## C₁₀H₈N₂OS₂ (space group P1̄)
r2SCAN+rVV10 results
electrons per atom (filled shells, N 2p): 3.2
band centre from the valence band top (filled shells, N 2p): -4.00 eV
electrons per atom (filled shells, S 3p): 3.7
band centre from the valence band top (filled shells, S 3p): -3.27 eV

## GaScSiZn (space group Pmmm)
r²SCAN results
electrons per atom (filled shells, Ga 4p): 2.5
band centre from the Fermi level (filled shells, Ga 4p): -4.03 eV
electrons per atom (filled shells, Si 3p): 3.0
band centre from the Fermi level (filled shells, Si 3p): -3.71 eV

## Ag₂CeLaO₂Se₂ (space group P4mm)
r²SCAN results
electrons per atom (filled shells, Se 4p): 4.8
band centre from the valence band top (filled shells, Se 4p): -3.86 eV

## Br₈PaRb₂Tl (space group P2/m)
r2SCAN+rVV10 results
electrons per atom (filled shells, Rb 4p): 6.0
band centre from the valence band top (filled shells, Rb 4p): -10.23 eV
electrons per atom (filled shells, Tl 6s): 2.0
band centre from the valence band top (filled shells, Tl 6s): -3.82 eV
electrons per atom (filled shells, Tl 6p): 0.7
electrons per atom (filled shells, Pa 6d): 2.6

## As₂FeV (space group Pmn2₁)
r²SCAN results
electrons per atom (filled shells, As 4p): 3.7
band centre from the Fermi level (filled shells, As 4p): -4.07 eV

## CuHfMoTi (space group F4̄3m)
r²SCAN results
electrons per atom (filled shells, Hf 5d): 3.1
band centre from the Fermi level (filled shells, Hf 5d): -2.28 eV
electrons per atom (filled shells, Ti 3d): 2.8
band centre from the Fermi level (filled shells, Ti 3d): -1.69 eV
electrons per atom (filled shells, Mo 4d): 5.7
band centre from the Fermi level (filled shells, Mo 4d): -1.72 eV

## Gd₅O₁₂Y₃ (space group I2₁2₁2₁)
r²SCAN results
electrons per atom (filled shells, Gd 5d): 1.2
band centre from the valence band top (filled shells, Gd 5d): -2.04 eV
electrons per atom (filled shells, Gd 4f): 7.1
band centre from the valence band top (filled shells, Gd 4f): -1.84 eV
electrons per atom (filled shells, Y 4d): 1.2
band centre from the valence band top (filled shells, Y 4d): -2.05 eV

## Rh₅TiZn₄ (space group P4/mmm)
r²SCAN results
electrons per atom (filled shells, Ti 3d): 2.7
band centre from the Fermi level (filled shells, Ti 3d): -2.96 eV
electrons per atom (filled shells, Rh 4d): 8.6
band centre from the Fermi level (filled shells, Rh 4d): -2.36 eV
electrons per atom (filled shells, Zn 3d): 10
band centre from the Fermi level (filled shells, Zn 3d): -6.83 eV

## CaFe₆Mn₂O₂₄Sr₇ (space group Amm2)
r2SCAN+U results
electrons per atom (filled shells, Mn 3d): 4.8
band centre from the Fermi level (filled shells, Mn 3d): -3.96 eV
electrons per atom (filled shells, Fe 3d): 5.6
band centre from the Fermi level (filled shells, Fe 3d): -5.96 eV
electrons per atom (filled shells, O 2p): 5.1
band centre from the Fermi level (filled shells, O 2p): -2.51 eV

## Al₄Mn₃Ni (space group P4/mmm)
r²SCAN results
electrons per atom (filled shells, Mn 3d): 5.8
band centre from the Fermi level (filled shells, Mn 3d): -2.38 eV
electrons per atom (filled shells, Ni 3d): 9.0
band centre from the Fermi level (filled shells, Ni 3d): -2.48 eV
electrons per atom (filled shells, Al 3p): 2.5
band centre from the Fermi level (filled shells, Al 3p): -3.94 eV

## rhombohedral Fe-I boracite (B₇Fe₃IO₁₃)
r2SCAN+U results
electrons per atom (filled shells, Fe 3d): 6.2
band centre from the valence band top (filled shells, Fe 3d): -3.30 eV
electrons per atom (filled shells, B 2p): 1.1
band centre from the valence band top (filled shells, B 2p): -6.90 eV
electrons per atom (filled shells, O 2p): 5.0
band centre from the valence band top (filled shells, O 2p): -4.70 eV

## CuIr₂La₄ (space group C2/m)
r²SCAN results
electrons per atom (filled shells, La 5d): 2.1
band centre from the Fermi level (filled shells, La 5d): -2.10 eV
electrons per atom (filled shells, La 4f): 0.2
band centre from the Fermi level (filled shells, La 4f): -2.24 eV
electrons per atom (filled shells, Ir 5d): 8.0
band centre from the Fermi level (filled shells, Ir 5d): -2.77 eV

## Ti4Ta4Mo3 (space group C2/m)
r²SCAN results
electrons per atom (filled shells, Ti 3d): 2.9
band centre from the Fermi level (filled shells, Ti 3d): -1.48 eV
electrons per atom (filled shells, Ta 5d): 4.0
band centre from the Fermi level (filled shells, Ta 5d): -1.95 eV
electrons per atom (filled shells, Mo 4d): 5.4
band centre from the Fermi level (filled shells, Mo 4d): -2.01 eV

## CaLaNO (space group R3m)
r²SCAN results
electrons per atom (filled shells, La 5d): 1.6
band centre from the valence band top (filled shells, La 5d): -1.64 eV
electrons per atom (filled shells, La 4f): 0.2
band centre from the valence band top (filled shells, La 4f): -0.87 eV
electrons per atom (filled shells, O 2p): 5.1
band centre from the valence band top (filled shells, O 2p): -2.37 eV

## Nb5W2 (space group I4/mmm)
r²SCAN results
electrons per atom (filled shells, Nb 4d): 4.3
band centre from the Fermi level (filled shells, Nb 4d): -1.76 eV
electrons per atom (filled shells, W 5d): 4.9
band centre from the Fermi level (filled shells, W 5d): -2.31 eV

## GePd₄ (space group Cmmm)
r²SCAN results
electrons per atom (filled shells, Pd 4d): 9.3
band centre from the Fermi level (filled shells, Pd 4d): -2.73 eV
electrons per atom (filled shells, Ge 4s): 1.4
band centre from the Fermi level (filled shells, Ge 4s): -9.55 eV
electrons per atom (filled shells, Ge 4p): 2.6
band centre from the Fermi level (filled shells, Ge 4p): -4.31 eV